Computed values

Q: What does r2SCAN meta-GGA give for lanthanum metaborate [C2, monoclinic]?
A: The density ρ is 3.37 g/cc, the decomposition energy ΔE$_d$ (compound minus competing phases) is 55 meV/atom and the E$_{coh}$ is 6.88 eV per atom.
In experiments on LaB3O6 (C2/c), the density is 4.2 g/cm³ (single crystal, X-ray density, X-ray diffraction).

Q: What does r2SCAN+U+rVV10 give for PdCrF$_6$ [P$\bar{1}$, triclinic]?
A: The density ρ is 4.86 g/cc and the decomposition energy ΔE$_d$ (compound minus competing phases) is 39 meV/atom.

Task: estimate the r2SCAN meta-GGA result for Na$_2$Al$_3$Ti$_2$O$_9$ [Cm, monoclinic].
Answer: density ρ 3.23 g/cc, decomposition energy ΔE$_d$ (compound minus competing phases) 66 meV/atom and E$_{coh}$ 5.99 eV per atom

Task: estimate the PBE+U result for Mn$_5$O$_8$ [R$\bar{3}$m, rhombohedral].
Answer: density ρ 4.59 g/cc
As measured, Mn5O8 (phase not stated) has a density of 4.85 g/cm³ (293 K).

Task: estimate the r2SCAN+rVV10 result for C$_4$Cl$_4$ [P$\bar{1}$, triclinic].
Answer: density ρ 1.97 g/cc, decomposition energy ΔE$_d$ (compound minus competing phases) 421 meV/atom and E$_{coh}$ 4.29 eV per atom

Q: What does r2SCAN+rVV10 give for La2(CN2)NCl [Cmmm]?
A: The density ρ is 4.84 g/cc, the decomposition energy ΔE$_d$ (compound minus competing phases) is -95 meV/atom and the E$_{coh}$ is 6.20 eV per atom.

Q: What does r2SCAN+rVV10 give for spinel Li$_2$MnCl$_4$?
A: The density ρ is 2.48 g/cc, the decomposition energy ΔE$_d$ (compound minus competing phases) is 25 meV/atom and the E$_{coh}$ is 3.61 eV per atom.

Q: What does r2SCAN+U give for bismuth cobaltite [Cc, monoclinic]?
A: The density ρ is 8.57 g/cc and the decomposition energy ΔE$_d$ (compound minus competing phases) is 91 meV/atom.

Task: estimate the DFT (PBE) result for YZrF$_7$ [Imma, orthorhombic].
Answer: density ρ 2.67 g/cc, decomposition energy ΔE$_d$ (compound minus competing phases) 87 meV/atom and E$_{coh}$ 5.89 eV per atom

Task: estimate the r2SCAN meta-GGA result for Ca$_2$NiCoO$_6$ [P2$_1$/c, monoclinic].
Answer: density ρ 4.86 g/cc and E$_{coh}$ 4.95 eV per atom

Task: estimate the r2SCAN+rVV10 result for AgTcCl$_6$ [C2, monoclinic].
Answer: density ρ 3.87 g/cc, E$_{coh}$ 3.07 eV per atom and Fermi-level density of states 0.287 per eV per atom

Task: estimate the r2SCAN meta-GGA result for Mn$_3$CrO$_8$ [P1, triclinic].
Answer: density ρ 4.77 g/cc, decomposition energy ΔE$_d$ (compound minus competing phases) 36 meV/atom and E$_{coh}$ 5.01 eV per atom

Q: What does r2SCAN meta-GGA give for montroseite vanadium oxyhydroxide?
A: The density ρ is 3.99 g/cc, the decomposition energy ΔE$_d$ (compound minus competing phases) is -12 meV/atom, the E$_{coh}$ is 5.24 eV per atom and the Fermi-level density of states is 0.07 per eV per atom.
Measurements on it find a density of 4 g/cm³ (montroseite).

Task: estimate the r2SCAN meta-GGA result for orthorhombic BaCl2 [Pnma].
Answer: density ρ 3.89 g/cc, decomposition energy ΔE$_d$ (compound minus competing phases) -2876 meV/atom and E$_{coh}$ 4.49 eV per atom
Experimentally, it has a density of 3.85 g/cm³ and a cohesive energy of 4.42 eV per atom (heats of formation).

Q: What does r2SCAN+rVV10 give for K4CuO2I2 [Fmmm]?
A: The density ρ is 3.25 g/cc and the E$_{coh}$ is 3.22 eV per atom.

Task: estimate the r2SCAN meta-GGA result for CaNiAl$_2$H [Pmn2$_1$, orthorhombic] (no spin).
Answer: density ρ 3.19 g/cc, E$_{coh}$ 3.68 eV per atom and Fermi-level density of states 0.26 per eV per atom

Task: estimate the r2SCAN meta-GGA result for AlVO4 [C2/m].
Answer: density ρ 2.51 g/cc, decomposition energy ΔE$_d$ (compound minus competing phases) 27 meV/atom and E$_{coh}$ 6.10 eV per atom

Q: What does r2SCAN meta-GGA give for CaRe2O8 [I-4]?
A: The density ρ is 5.50 g/cc, the decomposition energy ΔE$_d$ (compound minus competing phases) is 25 meV/atom and the E$_{coh}$ is 5.76 eV per atom.
Measurements on CaRe2O8 (phase not stated) find a density of 4.94 g/cm³.

Q: What does r2SCAN+rVV10 give for EuTe [P63/mmc]?
A: The density ρ is 5.40 g/cc, the decomposition energy ΔE$_d$ (compound minus competing phases) is 222 meV/atom, the E$_{coh}$ is 4.20 eV per atom and the Fermi-level density of states is 0.04 per eV per atom.
In experiments on EuTe (Fm-3m), the density is 6.48 g/cm³.

Task: estimate the r2SCAN meta-GGA result for Ta$_3$NbOs$_4$Ga$_2$ [R$\bar{3}$m, rhombohedral].
Answer: density ρ 16.44 g/cc, E$_{coh}$ 7.14 eV per atom and Fermi-level density of states 0.31 per eV per atom

Task: estimate the r2SCAN meta-GGA result for Mn$_2$CuBe$_6$ [P$\bar{3}$m1, trigonal] (no spin).
Answer: density ρ 4.91 g/cc, E$_{coh}$ 3.72 eV per atom and Fermi-level density of states 0.552 per eV per atom

Q: What does DFT (PBE) give for Ba$_3$AlS$_4$Cl [I4/mcm, tetragonal]?
A: The density ρ is 4.07 g/cc, the decomposition energy ΔE$_d$ (compound minus competing phases) is 14 meV/atom and the E$_{coh}$ is 4.53 eV per atom.

Q: What does r2SCAN meta-GGA give for K$_2$NaPdF$_6$ [I4/mmm, tetragonal]?
A: The density ρ is 3.58 g/cc, the decomposition energy ΔE$_d$ (compound minus competing phases) is -3 meV/atom and the E$_{coh}$ is 3.69 eV per atom.
In the lab, it shows a density of 3.56 g/cm³ (tetragonal, calculated from X-ray cell).

Task: estimate the r2SCAN meta-GGA result for lithium tetrafluoroborate [P3$_1$21, trigonal].
Answer: density ρ 2.13 g/cc, decomposition energy ΔE$_d$ (compound minus competing phases) -75 meV/atom and E$_{coh}$ 5.05 eV per atom
Measurements on it find a density of 1.967 g/cm³.

Q: What does r2SCAN+rVV10 give for LiAuCl$_2$ [P4$_2$/mcm, tetragonal]?
A: The density ρ is 4.56 g/cc, the decomposition energy ΔE$_d$ (compound minus competing phases) is 135 meV/atom and the E$_{coh}$ is 3.11 eV per atom.

Q: What does r2SCAN+rVV10 give for epsilon-iron oxyhydroxide?
A: The density ρ is 4.51 g/cc, the decomposition energy ΔE$_d$ (compound minus competing phases) is 1 meV/atom and the E$_{coh}$ is 4.72 eV per atom.
When FeO(OH) (goethite, Pnma) is measured, the density is 4.2 g/cm³ (specific gravity of mineral).

Task: estimate the DFT (PBE) result for ScO$_2$H [R$\bar{3}$m, rhombohedral].
Answer: density ρ 3.17 g/cc, decomposition energy ΔE$_d$ (compound minus competing phases) 58 meV/atom and E$_{coh}$ 5.71 eV per atom
In the lab, ScO2H (orthorhombic, Cmcm) shows a density of 3020 kg/m³.

Task: estimate the r2SCAN meta-GGA result for Au$_4$AlSn$_5$ [P3m1, trigonal].
Answer: density ρ 10.05 g/cc, E$_{coh}$ 3.48 eV per atom and Fermi-level density of states 0.309 per eV per atom

Q: What does r2SCAN+rVV10 give for TlFeSe$_2$ [C2/m, monoclinic]?
A: The density ρ is 6.70 g/cc, the decomposition energy ΔE$_d$ (compound minus competing phases) is -71 meV/atom and the E$_{coh}$ is 3.63 eV per atom.

Q: What does r2SCAN meta-GGA give for PuVH$_9$ [P$\bar{6}$m2, hexagonal]?
A: The density ρ is 6.77 g/cc, the E$_{coh}$ is 2.73 eV per atom and the Fermi-level density of states is 0.025 per eV per atom.

Q: What does r2SCAN+U give for La2MgCoO6 [P21/c]?
A: The density ρ is 6.33 g/cc and the decomposition energy ΔE$_d$ (compound minus competing phases) is 61 meV/atom.

Task: estimate the DFT (PBE) result for YOsB2 [Pnma].
Answer: density ρ 9.97 g/cc, decomposition energy ΔE$_d$ (compound minus competing phases) -3 meV/atom, E$_{coh}$ 6.84 eV per atom and Fermi-level density of states 0.42 per eV per atom